Formula & Space group & Case & Theory & Remark & CBM effective mass [m0] & experimental value \\
\hline
rhombohedral InBPSb & R3m & -1.5% biaxial strain in the (0001) plane & r²SCAN+rVV10 & - & 0.30 & - \\
rhombohedral ScYN₂ & R3m & - & LDA & - & 0.88 & - \\
tetragonal ordered Ge₀.₅Si₀.₅O₂ & I4̄ & - & PBEsol & - & 0.55 & - \\
rock-salt CsF & Fm-3m & -2% biaxial strain in the (001) plane & PBEsol & - & 0.40 & - \\
half-Heusler ZrCoAs & - & - & LDA & - & 2.26 & - \\
zinc-blende BeS & - & at 3 GPa & PBE+D4 & - & 0.36 & - \\
wurtzite BAs & P63mc & - & PBEsol & - & 0.31 & - \\
tetragonal ordered Sc₀.₅Al₀.₅N & P4/mmm & -1.5% uniaxial strain along [110] & PBE & - & 0.23 & - \\
monoclinic Al₃BN₄ & Cm & - & GLLB-SC & - & 0.42 & - \\
tetragonal Na₂HgO₂ & I4/mmm & -3% biaxial strain in the (001) plane & PBE+D3(BJ) & doubtful & 0.62 & - \\
zinc-blende ZnS & F-43m & - & PBEsol & - & 0.17 & electron mass = 0.34 m_e (zincblende, average mass at zone centre) \\
rhombohedral ordered Sc₀.₅In₀.₅N & R3m & - & LDA & - & 0.20 & - \\
zinc-blende AlP & F-43m & +1% biaxial strain in the (001) plane & PBE & doubtful: the result may have an error that comes from the set-up or the analysis & 0.35 & - \\
tetragonal BaS₃ & P4̄2₁m & - & SCAN & - & 0.66 & - \\
trigonal HgMg₂S₃ & P3m1 & - & GLLB-SC & - & 0.22 & - \\
InAl2PAs2 & I-4m2 & - & r²SCAN & doubtful & 0.16 & - \\